cubic GaAs(100)/cubic C(100) | r2SCAN+rVV10 with HSE06 band edges | valence band discontinuity ΔE$_{v}$ (positive if higher in GaAs): 0.79 eV | conduction band discontinuity ΔE$_{c}$ (positive if higher in GaAs): -3.21 eV; vs experiment: C on GaAs: Schottky barrier for electrons 0.79 eV (transferred CVD graphene contact, zero bias, thermionic emission J-V-T)
rhombohedral Bi$_{2}$GeTe$_{4}$(0001)/trigonal Ag$_{2}$BaS$_{2}$(0001) | r2SCAN+rVV10 with HSE06 band edges (remark: this method missed its lab check) | valence band discontinuity ΔE$_{v}$ (positive if higher in Bi$_{2}$GeTe$_{4}$): -0.04 eV | conduction band discontinuity ΔE$_{c}$ (positive if higher in Bi$_{2}$GeTe$_{4}$): -1.92 eV
P-4m2 InGaP2(001) [zincblende (100)] on I-42d CaGeN2(001) | r2SCAN+rVV10 with HSE06 band edges | valence band discontinuity ΔE$_{v}$ (positive if higher in InGaP$_{2}$): 1.18 eV | conduction band discontinuity ΔE$_{c}$ (positive if higher in InGaP$_{2}$): -1.05 eV
cubic NaCl(110)/trigonal SiO$_{2}$(10$\bar{1}$0) | r2SCAN+rVV10 with HSE06 band edges | valence band discontinuity ΔE$_{v}$ (positive if higher in NaCl): 1.96 eV | conduction band discontinuity ΔE$_{c}$ (positive if higher in NaCl): 0.78 eV
cubic InSb(111)A/orthorhombic SiS$_{2}$(100) | r2SCAN+rVV10 with HSE06 band edges | valence band discontinuity ΔE$_{v}$ (positive if higher in InSb): 2.71 eV | conduction band discontinuity ΔE$_{c}$ (positive if higher in InSb): -1.09 eV
P63/mmc CuScO2(11-20) on P-4m2 AlGaAs2(001) [zincblende (100)] | r2SCAN+rVV10 with HSE06 band edges (remark: this method missed its lab check) | valence band discontinuity ΔE$_{v}$ (positive if higher in CuScO$_{2}$): -2.08 eV | conduction band discontinuity ΔE$_{c}$ (positive if higher in CuScO$_{2}$): -0.18 eV
P-3m1 BaMg2Bi2(10-11) on Fddd RuGa2(111) | r2SCAN+rVV10 with HSE06 band edges (remark: this method missed its lab check) | valence band discontinuity ΔE$_{v}$ (positive if higher in BaMg$_{2}$Bi$_{2}$): -0.23 eV
I-42d CuAlTe2(001) on F-43m InAs(100), fit 2 | r2SCAN+rVV10 with dielectric-dependent hybrid r2SCAN band edges (remark: not checked against measurements) | valence band discontinuity ΔE$_{v}$ (positive if higher in CuAlTe$_{2}$): 0.28 eV
rhombohedral NaRhO$_{2}$(0001)/4H SiC(0001)A | r2SCAN+rVV10 with HSE06 band edges | valence band discontinuity ΔE$_{v}$ (positive if higher in NaRhO$_{2}$): 1.07 eV | conduction band discontinuity ΔE$_{c}$ (positive if higher in NaRhO$_{2}$): 1.17 eV
hexagonal LiO(10$\bar{1}$2)/tetragonal BaHCl(001) | r2SCAN+rVV10 with HSE06 band edges | valence band discontinuity ΔE$_{v}$ (positive if higher in LiO): 0.84 eV | conduction band discontinuity ΔE$_{c}$ (positive if higher in LiO): 0.77 eV
Fm-3m CeO2(111) on P63mc ZnS(0001)A [4H polytype] | r2SCAN+rVV10 with HSE06 band edges | valence band discontinuity ΔE$_{v}$ (positive if higher in CeO$_{2}$): -1.90 eV | conduction band discontinuity ΔE$_{c}$ (positive if higher in CeO$_{2}$): -1.87 eV
film of rhombohedral BaSnF₆(101̄0) on orthorhombic ZnAs(100) | r2SCAN+rVV10 with HSE06 band edges | valence band discontinuity ΔE$_{v}$ (positive if higher in BaSnF$_{6}$): -6.57 eV | conduction band discontinuity ΔE$_{c}$ (positive if higher in BaSnF$_{6}$): 0.27 eV